HSE06 + SOC gives holes in the valence band of monoclinic TlBa2(OH)7 (C2/c, #15) (remark: The holes are so heavy that they may hop rather than move in bands, which the calculation assumes) a Seebeck coefficient at 300 K (doping 1e+21 per cm³) of 130 μV/K. r²SCAN+rVV10 with HSE06 band edges gives a native Cd interstitial in rhombohedral MgCd4S5 (R3m, #160) (at the allowed chemical potentials that minimize its formation energy) (remark: further charges may be stable) a formation energy with Fermi level in mid gap of 0.61 eV. r²SCAN+rVV10 predicts that C2/m Ni3Sn4(100) on I41/a CaMoO4(101) (remark: this method failed a lab check: work of separation) has a work of separation of 0.54 J/m². GW (G0W0 from HSE06) predicts that Cu2ZnSnTe3Se (Cm) has a calculated band gap of 0.61 eV. HSE06 + SOC predicts that cubic RuSe2 has a undoped carriers of each sign (900 K) of 1.3e+17 per cm³. r2SCAN meta-GGA predicts that Ir-193 Mossbauer data on orthorhombic YIrAl (Pbcm, #57) has a quadrupole splitting (Ir) of 3.15 mm/s, a field gradient Vzz (Ir) of 19.5 ×10²¹ V/m² and a field gradient's asymmetry (Ir) of 0.54. r²SCAN + SOC predicts that rhombohedral VBSe3 (R-3, #148) has a magnetic anisotropy constant of -0.076 MJ/m³ and a magnetic anisotropy energy of -0.044 meV per magnetic atom. r2SCAN meta-GGA gives Ir-193 Mossbauer data on cubic Ir3In7 (Im-3m, #229) a quadrupole splitting (Ir) of -2.13 mm/s, a field gradient Vzz (Ir) of -13.8 ×10²¹ V/m² and a field gradient's asymmetry (Ir) of 0.00. HSE06 hybrid DFT predicts that a Te-on-In antisite in chalcopyrite CuInTe2 has a transition level above valence band (+1/0) of 0.23 eV, a transition level below conduction band (+1/0) of 0.80 eV, a transition level above valence band (0/-1) of 0.52 eV and a transition level below conduction band (0/-1) of 0.50 eV. r2SCAN meta-GGA gives tetragonal NdMnSi (P4/nmm, #129) a band centre from the Fermi level (filled shells, Nd 5d) of -1.91 eV. r²SCAN+U+rVV10 shifted to the HSE06 gap predicts that monoclinic RbZnNiCl6 (C2, #5) has a direct absorption at 589 nm of 14 per μm. r2SCAN meta-GGA gives Ir-193 Mossbauer data on tetragonal ScIr4B4 (P4_2/nmc, #137) a quadrupole splitting (Ir) of -1.71 mm/s, a field gradient Vzz (Ir) of -9.69 ×10²¹ V/m² and a field gradient's asymmetry (Ir) of 0.97. r²SCAN + SOC gives orthorhombic La3AsS6 (Cmc2_1, #36) a undoped conductivity over relaxation time (900 K) of 1.6e-05 ×10¹⁸ per Ω m s. r²SCAN+rVV10 gives triclinic Rb2HgU3Se8 (P1, #1) a field gradient Vzz (Hg) of 11.4 ×10²¹ V/m², a field gradient's asymmetry (Hg) of 0.83, a quadrupole coupling size (Hg) of 107 MHz and a highest NQR line (Hg) of 59.2 MHz. r²SCAN+U predicts that tetragonal Li2EuGeO4 (I-42m, #121) has a Curie temperature of 1.7 K, a mean field temperature of 2.2 K, a Curie Weiss temperature of 2.2 K, a magnon bandwidth of 0.37 meV, a spin wave stiffness of 0.62 meV Å² and an exchange stiffness of 0.02 pJ/m. r²SCAN with HSE06 band edges predicts that a H interstitial in cubic Ba2AlNbO6 (Fm-3m, #225) (remark: further charges may be stable) has a transition level below conduction band (+1/0) of 0.73 eV.